compound; symmetry; case; functional; remark; result; experimental value
W₂S₃Se; P3̄m1; neutral V_{Se} defect, relative to the pure elements, supercell of 36 atoms; r2SCAN meta-GGA; doubtful: it includes the strain energy of another functional's geometry; ΔE_f 2.58 eV; -
Li₃AlGa₂O₆; C2/m; -; DFT (PBEsol); -; static ε_r 14.4; -
L12 TiPt₃; -; (111) facet, film thickness 6.8 Å; r2SCAN meta-GGA; -; near-Fermi-level density of states (DOS, window half-width ≈ 0.2 eV) 0.647 states/eV per atom; -
ScInN₂; P4/nmm; neutral V_{Sc} defect, calculated in a cell of 32 atoms; DFT (PBEsol); -; "average outward movement of the atoms coordinating the defect site 0.145 Å; largest displacement of a host atom 0.209 Å"; -
W2MoSi6; C2/m; (100) surface, 11.8 Å film; DFT (PBE); -; E_vac − E_F 4.75 eV; -
wurtzite aluminum nitride; P6₃mc; (112̄0) facet, film thickness 6.3 Å; DFT (PBEsol); doubtful: it includes the strain energy of another functional's geometry; surface energy σ 2.36 J/m²; -
In₂GaSbAs₂; P3m1; Ge_{Ga} defect (next to 3 As and 1 Sb), 1-in-6 replacement; DFT (PBE); doubtful; energy of substitution 0.93 eV; -
CSi₃; R3m; (112̄0) facet, film thickness 10.0 Å; DFT (PBEsol); -; surface energy σ 0.97 J/m²; -
Al₄PAsSb₂; Cm; (010) facet, film thickness 8.3 Å; HSE06 hybrid DFT; -; computed band gap 1.59 eV; -
indium sulfide (In₂S₃); Cm; -; r2SCANh; -; computed band gap 1.83 eV; In2S3 (β, I41/amd): band gap = 2.0 eV
CdZnO₂; P3m1; (112̄0) facet, film thickness 10.1 Å; DFT-LDA; -; E_vac − E_VBM 5.92 eV; -
CdSnTe₃; R3m; -; DFT (PBE); -; near-Fermi-level density of states (DOS, window half-width ≈ 0.2 eV) 0.575 states/eV per atom; -
C15 ZrFe2; Fd-3m; neutral Fe vacancy, 24-atom cell; DFT (PBE); doubtful; total magnetic moment per cell 19.47 Bohr magnetons; -
Mg₂ZrO₄; I4̄2d; N_{O} defect, 12.5% N doping; DFT-LDA; -; "total magnetic moment per cell 1 Bohr magnetons; largest single-site spin moment (m_max) 0.510 Bohr magnetons"; -
Mg₃NP; Pnma; neutral Hᵢ defect, calculated in a cell of 40 atoms; DFT (PBE); -; largest displacement of a host atom 0.476 Å; -
SnZnSe2; R3m; sheet, 3 layers; r2SCAN+D3(BJ); doubtful; CBM depth below vacuum 6.41 eV; -